{"compound": "ordered Ta₀.₅Nb₀.₅As₂", "space_group": "P2/m", "method": "HSE03", "calculated electronic band gap [eV]": 0.00}
{"compound": "Cd₃Se₂Te", "space_group": "Cc", "system": "(010) surface, 11.4 Å film", "method": "vdW-DF-cx", "calculated electronic band gap [eV]": 1.08}
{"compound": "Ta₂AgAl₃", "space_group": "P6₃/mmc", "method": "HSE06 hybrid DFT", "calculated electronic band gap [eV]": 0.00}
{"compound": "Y₈InSe₄", "space_group": "I4/m", "system": "(101) surface, 7.5 Å film", "method": "HISS", "calculated electronic band gap [eV]": 0.00}
{"compound": "Co3NiAg2Al6", "space_group": "I4mm", "method": "HISS", "calculated electronic band gap [eV]": 0.00}
{"compound": "InAl₂N₃", "space_group": "Cc", "method": "HSE06 hybrid DFT", "calculated electronic band gap [eV]": 3.26}
{"compound": "SrSnS₂", "space_group": "P2₁/m", "system": "(001) surface, 11.8 Å film", "method": "vdW-DF2", "calculated electronic band gap [eV]": 0.83}
{"compound": "Au3In", "system": "(001) film, about 10 Å thick, with Al for the outermost In", "method": "DFT (PBEsol)", "calculated electronic band gap [eV]": 0.00}
{"compound": "HfNbTi₂C₄", "space_group": "Cm", "system": "(010) surface, 6.3 Å film", "method": "HSE06 hybrid DFT", "calculated electronic band gap [eV]": 0.00}
{"compound": "La₄Pd₂Sn₅", "space_group": "C2/m", "method": "vdW-DF-C09", "calculated electronic band gap [eV]": 0.00}
{"compound": "Sr₂CaMg₃", "space_group": "P4/mmm", "system": "(110) surface, 11.5 Å film", "method": "HSEsol", "calculated electronic band gap [eV]": 0.00}
{"compound": "SrLaGaO₄", "space_group": "I4mm", "system": "(100) surface, 9.6 Å film", "method": "HSE06 hybrid DFT", "calculated electronic band gap [eV]": 3.93}
{"compound": "RhTaO₄", "space_group": "P2/c", "system": "(001) surface, 5.1 Å film", "method": "HSE12s", "calculated electronic band gap [eV]": 2.31}
{"compound": "In₆TaVO₈", "space_group": "Pmm2", "method": "HSE06 hybrid DFT", "calculated electronic band gap [eV]": 1.88}
{"compound": "RbSbS₂", "space_group": "P1̄", "method": "HSE06 hybrid DFT", "calculated electronic band gap [eV]": 2.77}
{"compound": "ordered Sn₀.₇₅Ge₀.₂₅Se", "space_group": "Cmc2₁", "method": "PBE0", "calculated electronic band gap [eV]": 1.97}